DFT results

tetragonal Zr2RuZn (P4/mmm, tetragonal) was studied in r²SCAN (remark: doubtful), where its avg. Fermi velocity v_F equals 3.748 10⁵ m/s. Within HSE, tetragonal ZnAl3 (P4/mmm, tetragonal) (remark: doubtful) is found to have an avg. Fermi velocity v_F of 11.75 10⁵ m/s. Within MS-B86bl, hexagonal HfN (P63/mmc, hexagonal) (remark: doubtful) is found to have an avg. Fermi velocity v_F of 5.132 10⁵ m/s. tetragonal HfZr2Ag (P4/mmm, tetragonal) was studied in SCAN+rVV10 (remark: doubtful), where its avg. Fermi velocity v_F equals 2.593 10⁵ m/s. Within GGA-PBEsol, cubic WMn2Si (Fm-3m, cubic) is found to have an avg. Fermi velocity v_F of 2.220 10⁵ m/s, a shear modulus (VRH average) of 142.3 GPa, a Hill-averaged Young's modulus of 368.1 GPa, a C11 of 486.9 GPa, a C12 of 202.6 GPa and a C44 of 142.3 GPa. Within r2SCAN+rVV10, tetragonal SnTe3 (P4/mmm, tetragonal) (remark: doubtful) is found to have an avg. Fermi velocity v_F of 10.29 10⁵ m/s. tetragonal RuPt3 (P4/mmm, tetragonal) was studied in r²SCAN, where its avg. Fermi velocity v_F equals 4.155 10⁵ m/s. trigonal AsTe2 (P-3m1, trigonal) was studied in HISS (remark: doubtful), where its avg. Fermi velocity v_F equals 10.71 10⁵ m/s. BaMg3 (Fm-3m) was studied in vdW-DF-cx (remark: doubtful), where its avg. Fermi velocity v_F equals 3.200 10⁵ m/s. Within HSE, rhombohedral SrCaNiZn (R3m, rhombohedral) (remark: doubtful) is found to have an avg. Fermi velocity v_F of 5.394 10⁵ m/s. tetragonal ScVFe2 (P4/mmm, tetragonal) was studied in r2SCAN-L (remark: doubtful), where its avg. Fermi velocity v_F equals 1.805 10⁵ m/s. Within HSE, tetragonal V2WRh (P4/mmm, tetragonal) (remark: doubtful) is found to have an avg. Fermi velocity v_F of 3.062 10⁵ m/s. Within GGA-PBEsol, hexagonal Pd2AsTe (P-6m2, hexagonal) (remark: doubtful) is found to have an avg. Fermi velocity v_F of 5.865 10⁵ m/s. Within GGA-PBEsol, cubic Ti3Te (Pm-3m, cubic) (remark: doubtful) is found to have an avg. Fermi velocity v_F of 2.604 10⁵ m/s. Li2CdSb (Fm-3m) was studied in GGA-PBEsol (remark: doubtful), where its avg. Fermi velocity v_F equals 9.817 10⁵ m/s. rhombohedral Ba2PtAl (R3m, rhombohedral) was studied in HSEsol (remark: doubtful), where its avg. Fermi velocity v_F equals 3.402 10⁵ m/s. rhombohedral La2IrAg (R-3m, rhombohedral) was studied in r²SCAN, where its avg. Fermi velocity v_F equals 4.001 10⁵ m/s. orthorhombic Fe3Ni (Immm, orthorhombic) was studied in GGA-PBEsol, where its avg. Fermi velocity v_F equals 2.629 10⁵ m/s, its spin polarization P close to the Fermi level equals -57.98 % and its highest spin magnetic moment among all atomic sites equals 2.617 μB. tetragonal Y2NiIn (P4/mmm, tetragonal) was studied in r²SCAN (remark: doubtful), where its avg. Fermi velocity v_F equals 4.809 10⁵ m/s. Within r²SCAN, TiPtNiZn (I-4m2) is found to have an avg. Fermi velocity v_F of 1.907 10⁵ m/s. tetragonal CaLa (P4/nmm, tetragonal) was studied in r²SCAN (remark: doubtful), where its avg. Fermi velocity v_F equals 3.033 10⁵ m/s. Sc2RuCo (P4/mmm) was studied in HSE (remark: doubtful), where its avg. Fermi velocity v_F equals 7.711 10⁵ m/s. hexagonal Ag3Al (P-6m2, hexagonal) was studied in r2SCAN-L (remark: doubtful), where its avg. Fermi velocity v_F equals 11.38 10⁵ m/s. trigonal InAlNSb (P3m1, trigonal) was studied in TM (remark: doubtful), where its avg. Fermi velocity v_F equals 4.053 10⁵ m/s. Within LDA, tetragonal ScNi2Zn (P4/mmm, tetragonal) (remark: doubtful) is found to have an avg. Fermi velocity v_F of 4.158 10⁵ m/s. Within r²SCAN, tetragonal TiNbMnRu (P4mm, tetragonal) (remark: doubtful) is found to have an avg. Fermi velocity v_F of 4.505 10⁵ m/s. YbPb3 (Pm-3m) was studied in GGA-PBEsol (remark: doubtful), where its avg. Fermi velocity v_F equals 4.585 10⁵ m/s. Within LDA, Sr2PdZn (R3m) (remark: doubtful) is found to have an avg. Fermi velocity v_F of 5.196 10⁵ m/s. Within r²SCAN, tetragonal ordered FeGe0.5Si0.5 (P4/mmm, tetragonal) (remark: doubtful) is found to have an avg. Fermi velocity v_F of 3.713 10⁵ m/s. cubic BaBi3 (Pm-3m, cubic) was studied in vdW-DF3-opt2 (remark: doubtful), where its avg. Fermi velocity v_F equals 7.149 10⁵ m/s. Within GGA-PBEsol, half-Heusler CePtBi is found to have an avg. Fermi velocity v_F of 0.481 10⁵ m/s, a spin polarization P close to the Fermi level of 83.09 % and a highest spin magnetic moment among all atomic sites of 0.798 μB. tetragonal Ca2PtAu (P4/mmm, tetragonal) was studied in HSE03, where its avg. Fermi velocity v_F equals 8.104 10⁵ m/s.